{"formula": "amorphous In-Ga mixed oxide with a molar In-to-Ga ratio of 1:1", "case": "In atom (neighbours O at 2.04, 2.09, 2.13, 2.14 and 2.18 Å; nearest metal Ga at 2.94 Å; 4.82 Å from the defect) at an O vacancy holding one H (charge 0; as H on metal; the missing O was bonded to 2 In and 1 Ga; nearest metals Ga at 2.0 Å, In at 2.0 Å, In at 2.1 Å, In at 3.7 Å and Ga at 3.7 Å)", "xc": "HSE06 on r2SCAN geometries", "remark": "not checked against measurements; a learned potential made the glass; it may ionize in a larger cell; this method's Ga and In couplings were 30 to 70% too small in two measured radicals; the isotropic part lacks core polarization; this form is never the stable one in HSE06", "isotropic ¹¹⁵In hyperfine coupling [MHz]": 95.0, "principal ¹¹⁵In hyperfine value (smallest in size) [MHz]": 94.0, "principal ¹¹⁵In hyperfine value (middle in size) [MHz]": 94.0, "principal ¹¹⁵In hyperfine value (largest in size) [MHz]": 98.0}
{"formula": "a-InGaZnO (In:Ga:Zn = 1:1:4)", "case": "In atom (neighbours O at 2.06, 2.08 and 2.08 Å; nearest metal In at 3.27 Å; 2.82 Å from the defect) with the most spin in its sphere at an O vacancy holding one H (charge 0; as H on metal; the missing O was bonded to 1 Ga and 2 Zn; nearest metals Ga at 1.9 Å, Zn at 2.0 Å, Zn at 2.3 Å, In at 2.8 Å and Zn at 3.5 Å)", "xc": "r²SCAN", "remark": "not checked against measurements; a learned potential made the glass; it may ionize in a larger cell; this method's Ga and In couplings were 30 to 70% too small in two measured radicals; the isotropic part lacks core polarization; this form is never the stable one in HSE06", "isotropic ¹¹⁵In hyperfine coupling [MHz]": 4731, "principal ¹¹⁵In hyperfine value (smallest in size) [MHz]": 4642, "principal ¹¹⁵In hyperfine value (middle in size) [MHz]": 4645, "principal ¹¹⁵In hyperfine value (largest in size) [MHz]": 4907}
{"formula": "a-InGaZnO (In:Ga:Zn = 2:1:1)", "case": "In atom (neighbours O at 2.05, 2.16, 2.22 and 2.44 Å; nearest metal In at 3.11 Å; 1.83 Å from the defect) with the most spin in its sphere at an O vacancy with one H 2.4 Å away (charge 0; as H on metal; the missing O was bonded to 1 In and 2 Ga; the metals nearest to the vacant site are In at 1.8 Å, In at 2.4 Å, Ga at 2.6 Å, Zn at 3.0 Å and Ga at 3.5 Å)", "xc": "HSE06 on r2SCAN geometries", "remark": "not checked against measurements; a learned potential made the glass; this method's Ga and In couplings were 30 to 70% too small in two measured radicals; the isotropic part lacks core polarization; this form is never the stable one in HSE06", "isotropic ¹¹⁵In hyperfine coupling [MHz]": 5756, "principal ¹¹⁵In hyperfine value (smallest in size) [MHz]": 5645, "principal ¹¹⁵In hyperfine value (middle in size) [MHz]": 5658, "principal ¹¹⁵In hyperfine value (largest in size) [MHz]": 5965}
{"formula": "a-InGaZnO (In:Ga:Zn = 2:3:1)", "case": "In atom (neighbours O at 2.06, 2.13, 2.13 and 2.18 Å; nearest metal Ga at 3.11 Å; 2.47 Å from the defect) at an O vacancy holding one H (charge 0; as H on metal; the missing O was bonded to 2 In and 2 Ga; nearest metals Ga at 2.0 Å, Ga at 2.0 Å, In at 2.5 Å, In at 2.5 Å and In at 3.5 Å)", "xc": "LAK on r2SCAN geometries", "remark": "not checked against measurements; a learned potential made the glass; the isotropic part lacks core polarization; this form is never the stable one in HSE06", "isotropic ¹¹⁵In hyperfine coupling [MHz]": 94.0, "principal ¹¹⁵In hyperfine value (smallest in size) [MHz]": 75.0, "principal ¹¹⁵In hyperfine value (middle in size) [MHz]": 78.0, "principal ¹¹⁵In hyperfine value (largest in size) [MHz]": 130}
{"formula": "InGaZnO₄ (amorphous, low density, 5.24 g/cm³)", "case": "In atom (neighbours O at 2.11, 2.12 and 2.20 Å; nearest metal Zn at 2.98 Å; 2.15 Å from the defect) with the most spin in its sphere at an O vacancy holding one H (charge 0; as H on metal; the missing O was bonded to 1 In and 2 Zn; nearest metals Zn at 1.6 Å, Zn at 2.0 Å, In at 2.1 Å, Zn at 3.8 Å and In at 4.0 Å)", "xc": "r²SCAN", "remark": "not checked against measurements; a learned potential made the glass; it may ionize in a larger cell; this method's Ga and In couplings were 30 to 70% too small in two measured radicals; the isotropic part lacks core polarization; this form is never the stable one in HSE06", "isotropic ¹¹⁵In hyperfine coupling [MHz]": 6545, "principal ¹¹⁵In hyperfine value (smallest in size) [MHz]": 6483, "principal ¹¹⁵In hyperfine value (middle in size) [MHz]": 6484, "principal ¹¹⁵In hyperfine value (largest in size) [MHz]": 6668}
{"formula": "amorphous In-Ga mixed oxide with a molar In-to-Ga ratio of 1:5", "case": "In atom (neighbours O at 2.08, 2.09, 2.15, 2.23, 2.38 and 2.40 Å; nearest metal Ga at 2.96 Å; 6.86 Å from the defect) at an O vacancy holding one H (charge 0; as H on metal; the missing O was bonded to 3 Ga; nearest metals Ga at 2.1 Å, Ga at 2.3 Å, Ga at 2.5 Å, Ga at 3.2 Å and In at 3.4 Å)", "xc": "LAK on r2SCAN geometries", "remark": "not checked against measurements; a learned potential made the glass; the isotropic part lacks core polarization; this form is never the stable one in HSE06", "isotropic ¹¹⁵In hyperfine coupling [MHz]": 41.7, "principal ¹¹⁵In hyperfine value (smallest in size) [MHz]": 41.1, "principal ¹¹⁵In hyperfine value (middle in size) [MHz]": 41.2, "principal ¹¹⁵In hyperfine value (largest in size) [MHz]": 43.0}
{"formula": "amorphous In-Zn mixed oxide with a molar In-to-Zn ratio of 1:1", "case": "In atom (neighbours O at 2.06, 2.14, 2.21, 2.25 and 2.26 Å; nearest metal Zn at 3.01 Å; 3.97 Å from the defect) at an O vacancy with one H 2.7 Å away (charge 0; as H on metal; the missing O was bonded to 2 In and 1 Zn; the metals nearest to the vacant site are In at 1.7 Å, Zn at 2.1 Å, In at 2.2 Å, In at 3.1 Å and Zn at 3.7 Å)", "xc": "r²SCAN", "remark": "not checked against measurements; a learned potential made the glass; this method's Ga and In couplings were 30 to 70% too small in two measured radicals; the isotropic part lacks core polarization; this form is never the stable one in HSE06", "isotropic ¹¹⁵In hyperfine coupling [MHz]": 46.9, "principal ¹¹⁵In hyperfine value (smallest in size) [MHz]": 44.7, "principal ¹¹⁵In hyperfine value (middle in size) [MHz]": 45.1, "principal ¹¹⁵In hyperfine value (largest in size) [MHz]": 50.8}
{"formula": "amorphous In-Ga-Zn oxide (In:Ga:Zn = 5:1:6)", "case": "In atom (neighbours O at 2.04, 2.08, 2.12, 2.25 and 2.25 Å; nearest metal Zn at 3.03 Å; 4.82 Å from the defect) at an O vacancy holding one H (charge 0; as H on metal; the missing O was bonded to 2 In and 2 Zn; nearest metals In at 1.6 Å, In at 2.1 Å, Zn at 2.3 Å, Zn at 3.1 Å and Zn at 3.5 Å)", "xc": "HSE06 on r2SCAN geometries", "remark": "not checked against measurements; a learned potential made the glass; it may ionize in a larger cell; this method's Ga and In couplings were 30 to 70% too small in two measured radicals; the isotropic part lacks core polarization; this form is never the stable one in HSE06", "isotropic ¹¹⁵In hyperfine coupling [MHz]": 69.2, "principal ¹¹⁵In hyperfine value (smallest in size) [MHz]": 67.4, "principal ¹¹⁵In hyperfine value (middle in size) [MHz]": 67.4, "principal ¹¹⁵In hyperfine value (largest in size) [MHz]": 72.8}
{"formula": "amorphous In-Zn mixed oxide with a molar In-to-Zn ratio of 2:1", "case": "In atom (neighbours O at 2.08, 2.08, 2.16 and 2.29 Å; H at 1.81 Å; nearest metal In at 2.99 Å; 1.81 Å from the defect) at an O vacancy with one H 2.7 Å away (charge 0; as H on metal; the missing O was bonded to 3 In; the metals nearest to the vacant site are In at 1.7 Å, Zn at 2.4 Å, In at 2.5 Å, Zn at 2.5 Å and Zn at 3.2 Å)", "xc": "LAK on r2SCAN geometries", "remark": "not checked against measurements; a learned potential made the glass; the structure isn't a minimum in HSE06; it may ionize in a larger cell; the isotropic part lacks core polarization; this form is never the stable one in HSE06", "isotropic ¹¹⁵In hyperfine coupling [MHz]": -167, "principal ¹¹⁵In hyperfine value (smallest in size) [MHz]": -148, "principal ¹¹⁵In hyperfine value (middle in size) [MHz]": -174, "principal ¹¹⁵In hyperfine value (largest in size) [MHz]": -179}
{"formula": "a-InGaZnO (In:Ga:Zn = 4:1:1)", "case": "In atom (neighbours O at 2.09, 2.13, 2.15, 2.20 and 2.26 Å; nearest metal Zn at 3.15 Å; 2.28 Å from the defect) at an O vacancy with one H 2.9 Å away (charge 0; as H on metal; the missing O was bonded to 3 In and 1 Zn; the metals nearest to the vacant site are In at 2.1 Å, In at 2.2 Å, Zn at 2.3 Å, In at 2.3 Å and In at 3.6 Å)", "xc": "LAK on r2SCAN geometries", "remark": "not checked against measurements; a learned potential made the glass; it may ionize in a larger cell; the isotropic part lacks core polarization; this form is never the stable one in HSE06", "isotropic ¹¹⁵In hyperfine coupling [MHz]": 173, "principal ¹¹⁵In hyperfine value (smallest in size) [MHz]": 168, "principal ¹¹⁵In hyperfine value (middle in size) [MHz]": 168, "principal ¹¹⁵In hyperfine value (largest in size) [MHz]": 182}
{"formula": "amorphous In-Ga-Zn oxide (In:Ga:Zn = 4:2:3)", "case": "In atom (neighbours O at 2.14, 2.15, 2.18, 2.23, 2.23 and 2.37 Å; nearest metal Zn at 3.02 Å; 4.8 Å from the defect) at an O vacancy with one H 2.8 Å away (charge 0; as H on metal; the missing O was bonded to 2 In and 1 Ga; the metals nearest to the vacant site are Ga at 1.8 Å, Ga at 2.3 Å, In at 2.4 Å, Zn at 2.5 Å and In at 2.9 Å)", "xc": "LAK on r2SCAN geometries", "remark": "not checked against measurements; a learned potential made the glass; it may ionize in a larger cell; the isotropic part lacks core polarization; this form is never the stable one in HSE06", "isotropic ¹¹⁵In hyperfine coupling [MHz]": 88.0, "principal ¹¹⁵In hyperfine value (smallest in size) [MHz]": 85.0, "principal ¹¹⁵In hyperfine value (middle in size) [MHz]": 86.0, "principal ¹¹⁵In hyperfine value (largest in size) [MHz]": 93.0}
{"formula": "amorphous In-Ga-Zn oxide (In:Ga:Zn = 1:3:6)", "case": "In atom (neighbours O at 2.13, 2.14, 2.19 and 2.22 Å; nearest metal Zn at 3.23 Å; 2.28 Å from the defect) with the most spin in its sphere at an O vacancy holding one H (charge 0; as H on metal; the missing O was bonded to 3 In and 1 Zn; nearest metals Zn at 2.3 Å, In at 2.3 Å, In at 2.3 Å, In at 2.6 Å and In at 3.0 Å)", "xc": "LAK on r2SCAN geometries", "remark": "not checked against measurements; a learned potential made the glass; it may ionize in a larger cell; the isotropic part lacks core polarization; this form is never the stable one in HSE06", "isotropic ¹¹⁵In hyperfine coupling [MHz]": 4969, "principal ¹¹⁵In hyperfine value (smallest in size) [MHz]": 4926, "principal ¹¹⁵In hyperfine value (middle in size) [MHz]": 4933, "principal ¹¹⁵In hyperfine value (largest in size) [MHz]": 5048}
{"formula": "a-InGaZnO (In:Ga:Zn = 1:2:1)", "case": "In atom (neighbours O at 2.09, 2.12, 2.13, 2.16 and 2.34 Å; nearest metal Ga at 3.06 Å; 4.86 Å from the defect) at an O vacancy holding one H (charge 0; as H on metal; the missing O was bonded to 1 In, 1 Ga and 1 Zn; nearest metals Zn at 1.7 Å, Ga at 2.0 Å, In at 2.6 Å, Ga at 3.1 Å and Ga at 3.3 Å)", "xc": "HSE06 on r2SCAN geometries", "remark": "not checked against measurements; a learned potential made the glass; it may ionize in a larger cell; this method's Ga and In couplings were 30 to 70% too small in two measured radicals; the isotropic part lacks core polarization; this form is never the stable one in HSE06", "isotropic ¹¹⁵In hyperfine coupling [MHz]": 232, "principal ¹¹⁵In hyperfine value (smallest in size) [MHz]": 230, "principal ¹¹⁵In hyperfine value (middle in size) [MHz]": 231, "principal ¹¹⁵In hyperfine value (largest in size) [MHz]": 235}
{"formula": "a-InGaZnO (In:Ga:Zn = 1:3:2)", "case": "In atom (neighbours O at 2.10, 2.19, 2.20 and 2.51 Å; nearest metal Zn at 2.97 Å; 2.39 Å from the defect) with the most spin in its sphere at an O vacancy holding one H (charge 0; as H on metal; the missing O was bonded to 1 In and 2 Ga; nearest metals Ga at 1.8 Å, Ga at 2.0 Å, In at 2.4 Å, Zn at 3.3 Å and In at 3.6 Å)", "xc": "r²SCAN", "remark": "not checked against measurements; a learned potential made the glass; this method's Ga and In couplings were 30 to 70% too small in two measured radicals; the isotropic part lacks core polarization; this form is never the stable one in HSE06", "isotropic ¹¹⁵In hyperfine coupling [MHz]": 6440, "principal ¹¹⁵In hyperfine value (smallest in size) [MHz]": 6361, "principal ¹¹⁵In hyperfine value (middle in size) [MHz]": 6367, "principal ¹¹⁵In hyperfine value (largest in size) [MHz]": 6591}
{"formula": "amorphous In2O3", "case": "In atom (neighbours O at 2.07, 2.09, 2.17, 2.18 and 2.30 Å; nearest metal In at 3.14 Å; 5.12 Å from the defect) at an O vacancy with one H 3.3 Å away (charge 0; as H on metal; the missing O was bonded to 3 In; the metals nearest to the vacant site are In at 1.6 Å, In at 2.1 Å, In at 2.4 Å, In at 3.1 Å and In at 3.8 Å)", "xc": "HSE06 on r2SCAN geometries", "remark": "not checked against measurements; a learned potential made the glass; this method's Ga and In couplings were 30 to 70% too small in two measured radicals; the isotropic part lacks core polarization; this form is never the stable one in HSE06", "isotropic ¹¹⁵In hyperfine coupling [MHz]": 110, "principal ¹¹⁵In hyperfine value (smallest in size) [MHz]": 107, "principal ¹¹⁵In hyperfine value (middle in size) [MHz]": 107, "principal ¹¹⁵In hyperfine value (largest in size) [MHz]": 116}
{"formula": "a-InGaZnO (In:Ga:Zn = 3:1:1)", "case": "In atom (neighbours O at 2.09, 2.11, 2.15 and 2.21 Å; nearest metal In at 3.15 Å; 2.01 Å from the defect) with the most spin in its sphere at an O vacancy with one H 3.0 Å away (charge 0; as H on metal; the missing O was bonded to 2 In, 1 Ga and 1 Zn; the metals nearest to the vacant site are In at 2.0 Å, In at 2.1 Å, In at 2.5 Å, Zn at 2.6 Å and Ga at 3.2 Å)", "xc": "LAK on r2SCAN geometries", "remark": "not checked against measurements; a learned potential made the glass; the isotropic part lacks core polarization; this form is never the stable one in HSE06", "isotropic ¹¹⁵In hyperfine coupling [MHz]": 2417, "principal ¹¹⁵In hyperfine value (smallest in size) [MHz]": 2341, "principal ¹¹⁵In hyperfine value (middle in size) [MHz]": 2345, "principal ¹¹⁵In hyperfine value (largest in size) [MHz]": 2566}